r2SCAN predicts that a (010)-oriented IrSnTe₄ surface [#12] (8.2 Å thick layer) has an electron work function of 4.83 eV.
rev-vdW-DF2 gives a neutral Se vacancy (site 2 of 3) in CsAgPSe3 [P21/c] (24-atom cell, from the pure elements) (remark: doubtful: it includes the strain energy of another functional's geometry) a defect formation energy of 0.81 eV.
HISS gives Ag substituting for Mg in Ca2MgPt4Al3 [P-4m2] (1 in 4) a DOS near E_F (about ±0.4 eV) of 0.292 states/eV per atom.
HISS predicts that a (100)-oriented AgPS surface [#62] (11.8 Å thick layer) has an EA of 4.13 eV.
PET-OMat-S (machine-learned potential) predicts that Sc2TeSe [P63/mmc] has a bulk modulus K of 71 GPa.
vdW-DF gives a neutral Ga-on-B antisite (site 1 of 2) in GaBAs2 [Fmm2] (32-atom cell, from the pure elements) (remark: doubtful: it includes the strain energy of another functional's geometry) a defect formation energy of 0.36 eV.
r2SCAN gives a (101)-oriented ZrNb₄Mn₅ surface [#123] (9.0 Å thick layer) a magnetic moment of 0.50 Bohr magnetons per atom.
r2SCAN gives copper replacing rhodium (site 2 of 3) in La₂Rh₄AgAs₃ [#21] (1 in every 12 substituted) a length of lattice vector a of 5.977 Å, a lattice parameter b of 6.081 Å, a lattice constant c of 10.38 Å, an average distance from the dopant site to its 4 nearest neighbors of 2.474 Å and a relative change in volume per atom of 0.307 %.
HSE06 predicts that a (100) film of Pd₈Au₃ (slab thickness ca. 8 Å, Miller indices {510} in the underlying cubic lattice, Pt substitution at the outermost Pd positions) has a calculated VBM–CBM gap of 0.00 eV.
optB88-vdW gives a (010)-oriented HfTiSi surface [#62] (5.5 Å thick layer) a DOS near E_F (about ±0.2 eV) of 1.097 states/eV per atom.
PET-OMat-S (machine-learned potential) gives the (101) surface of Y3AgZn2 [P4/mmm] (6.7 Å film) a γ_surf of 1.12 J m-2.
PET-OMAD-S (machine-learned potential) predicts that Ag₂Ta₂Se₅S [#8] has a maximum zone-centre vibrational frequency of the computational cell of 325.0 1/cm and a formation energy referenced to the Cmcm phases of AgTaS₃ and AgTaSe₃ of 6.418 meV/atom.
DD-PBE0 predicts that In substituting for Ca (site 1 of 2) in NaCa2AgBr6 [R3] (1 in 6) has a calculated largest gap near E_F of 1.999 eV, a calculated energy gap between occupied and unoccupied states of 1.848 eV, a net spin magnetic moment per cell of 1 Bohr magnetons and a largest on-site spin moment of 0.427 Bohr magnetons.
r2SCAN gives gadolinium replacing lanthanum in pyrochlore lanthanum zirconate (1 in every 8 substituted) a net spin magnetic moment per cell of 7 Bohr magnetons and a largest on-site spin moment of 6.747 Bohr magnetons.
optB88-vdW gives a (010)-oriented Sc₄AuSe₃ surface [#13] (7.7 Å thick layer) (remark: doubtful: it includes the strain energy of another functional's geometry) a γ_surf of 1.47 J m-2.
PBEsol predicts that a (112̄0)-oriented BaLa₂Co surface [#160] (6.1 Å thick layer) has an electron work function of 2.33 eV.
r2SCAN predicts that Ba₂SrS₃ [#164] has an E_f of -2.45 eV/atom.
r2SCAN predicts that Al5As2Sb3 [R3m] has a length of lattice vector a of 4.230 Å and a lattice constant c of 51.83 Å.
HSE06 predicts that the (100) surface of La2SnSe5 [Pbam] (4.0 Å film) has an EA of 4.93 eV.
HISS gives a (010)-oriented Sr₅Si₄ surface [#12] (4.8 Å thick layer) an electron work function of 2.40 eV.
r2SCAN predicts that a (110)-oriented MgScPtAu surface [#216] (6.9 Å thick layer) has a DOS near E_F (about ±0.2 eV) of 0.621 states/eV per atom.
PET-MAD-S 1.6 (machine-learned potential) gives Cs₂K₂Zn₄SbP₃ [#8] a polycrystalline transverse sound velocity of 2.520 km s⁻¹ and a θ_D^el of 273.6 K.
PET-OMat-S (machine-learned potential) predicts that a (010)-oriented MgCd₂Se₃ surface [#44] (19.2 Å thick layer) has a γ_surf of 0.28 J m-2.
HSE06 gives Bi substituting for Sb in AuSb [Pnma] (1 in 16) a DOS near E_F (about ±0.4 eV) of 0.313 states/eV per atom.
PBEsol gives YIn7P8 [P4/mmm] (far pair) a DOS near E_F (about ±0.4 eV) of 0.468 states/eV per atom.
r2SCAN+D3(BJ) gives In2TeSe [P-6m2] a length of lattice vector a of 4.174 Å and a lattice constant c of 17.32 Å.
r2SCAN gives Ga substituting for Co (next to 6 Co, 2 Ni and 4 Pd) in Co3PdNi4 [Pmm2] (1 in 12) a length of lattice vector a of 2.529 Å, a lattice parameter b of 3.501 Å, a lattice constant c of 10.23 Å, an average distance from the dopant site to its 12 nearest neighbors of 2.594 Å and a relative change in volume per atom of 0.916 %.
HSE06 gives a (112̄0)-oriented CsRbLa₂O₄ surface [#187] (7.4 Å thick layer) a calculated VBM–CBM gap of 2.69 eV.
vdW-DF2 gives a (100)-oriented Au₃SnSb₂ surface [#139] (6.0 Å thick layer) (remark: doubtful: it includes the strain energy of another functional's geometry) a γ_surf of 0.36 J m-2.
HSE06 predicts that NaMgSb [#129] has a calculated largest gap near E_F of 1.644 eV and a calculated energy gap between occupied and unoccupied states of 1.644 eV.
SG4 gives a (112̄0)-oriented CsLaTe₂ surface [#160] (11.7 Å thick layer) an EA of 2.46 eV.
mBEEF predicts that Ga substituting for Ta in L12 TaCo3 [Pm-3m] (1 in 8) has a DOS near E_F (about ±0.4 eV) of 0.735 states/eV per atom.